First-principles data

[LAK on r2SCAN geometries] Pmc21 MgZnO2 doped with 1.3×10^21 cm^-3 Si on Zn sites (6.25% substitution), chemically ordered alloy, periodic neutral impurities, r2SCAN lattice of the undoped host, spin-orbit coupling neglected (remark: not checked against measurements): E_F relative to the CB edge (undoped host, equal number of excess electrons, jellium countercharge) = 1.560 eV
[TASK on r2SCAN geometries] Zn2SnO4 (P4122) with Ge on 3.12% of the Zn sites (7.7×10²⁰ cm⁻³), periodic array of neutral dopants, site beside 6 O, at the undoped r2SCAN lattice, site symmetry 2, no spin-orbit coupling (remark: not checked against measurements; another form is close in energy, and other methods may prefer it): E_F relative to the CB edge (undoped host, equal number of excess electrons, jellium countercharge) = 1.300 eV
[TASK on r2SCAN geometries] ZnO (space group P63mc) doped with 2.6×10²¹ cm⁻³ Ti (6.25% of the Zn sublattice), q = 0 dopants in a periodic supercell, undoped-host r2SCAN lattice parameters, site symmetry C_s, scalar-relativistic (remark: not checked against measurements; another form is close in energy, and other methods may prefer it): E_F relative to the CB edge (undoped host, equal number of excess electrons, jellium countercharge) = 1.741 eV
[r²SCAN] Si-doped AlAs (F-43m, 3.4×10²⁰ cm⁻³, 1.56% of Al sites substituted), periodic dopants in the neutral charge state, lattice vectors of the r2SCAN-relaxed undoped host, spin-orbit effects omitted (remark: not checked against measurements): E_F relative to the CB edge (undoped host, equal number of excess electrons, jellium countercharge) = 0.219 eV
[LAK on r2SCAN geometries] Ta-substituted α-Ga2O3 (R-3c) ([Ta] = 2.6×10²¹ cm⁻³, 6.25% of Ga sites), periodic dopants in the neutral charge state, lattice vectors of the r2SCAN-relaxed undoped host, spin-orbit effects omitted (remark: not checked against measurements; dopant states pin the Fermi level, so the carrier count is an estimate): rigid-band E_F − E_CBM of the pure host at equal electron concentration = 0.760 eV, density of states at the Fermi energy for a rigid-band model of the pristine host with equal electron density = 1.2e+21 per eV per cm³
[r²SCAN] AlP (F-43m) with Si on 1.56% of the Al sites (3.8×10²⁰ cm⁻³), periodic array of neutral dopants, at the undoped r2SCAN lattice, no spin-orbit coupling (remark: not checked against measurements): E_F relative to the CB edge (undoped host, equal number of excess electrons, jellium countercharge) = 0.234 eV
[LAK on r2SCAN geometries] Si-doped GaP (F-43m, 3.9×10²⁰ cm⁻³, 1.56% of Ga sites substituted), periodic dopants in the neutral charge state, lattice vectors of the r2SCAN-relaxed undoped host, spin-orbit effects omitted (remark: not checked against measurements): rigid-band E_F − E_CBM of the pure host at equal electron concentration = 0.138 eV, density of states at the Fermi energy for a rigid-band model of the pristine host with equal electron density = 4.5e+21 per eV per cm³
[LAK on r2SCAN geometries] ZnO (space group P63mc) with 1.39% Y occupancy of the Zn sites (5.9×10²⁰ Y atoms per cm³), periodic dopants in the neutral charge state, lattice vectors of the r2SCAN-relaxed undoped host, spin-orbit effects omitted (remark: not checked against measurements): electron Fermi energy referenced to the conduction band edge = 0.823 eV
[LAK on r2SCAN geometries] GaP (space group F-43m) doped with Sn to 1.5×10²¹ cm⁻³ (6.25% substitution of Ga), periodic dopants in the neutral charge state, lattice vectors of the r2SCAN-relaxed undoped host, spin-orbit effects omitted (remark: not checked against measurements; the sampled k-points may miss some valleys): electron Fermi energy referenced to the conduction band edge = 0.282 eV
[TASK on r2SCAN geometries] W_Ti-doped TiO2 anatase (I41/amd) at 3.12% Ti-site occupancy (9.1×10^20 cm^-3), periodic dopants in the neutral charge state, lattice vectors of the r2SCAN-relaxed undoped host, spin-orbit effects omitted (remark: not checked against measurements): E_F relative to the CB edge (undoped host, equal number of excess electrons, jellium countercharge) = 0.434 eV
[r²SCAN] R3m InGaZnO4 with 25% of the Zn atoms replaced by B (3.1×10²¹ cm⁻³), ordered uncharged dopants of point symmetry m, crystal with separate gallium and zinc layers, r2SCAN-optimized lattice of the undoped material, spin-orbit effects ignored (remark: not checked against measurements; the host is distorted throughout the cell; another form is close in energy, and other methods may prefer it): rigid-band E_F − E_CBM of the pure host at equal electron concentration = 1.979 eV, density of states at the Fermi energy for a rigid-band model of the pristine host with equal electron density = 3.4e+21 per eV per cm³
[LAK on r2SCAN geometries] Al_Zn-doped Zn2SnO4 (P4122) at 12.5% site fraction, 3.1×10²¹ Al/cm³, neutral dopant in a periodic supercell, site coordinated by 6 O, undoped r2SCAN lattice parameters, without SOC (remark: not checked against measurements): rigid-band E_F − E_CBM of the pure host at equal electron concentration = 1.902 eV, density of states at the Fermi energy for a rigid-band model of the pristine host with equal electron density = 3.5e+21 per eV per cm³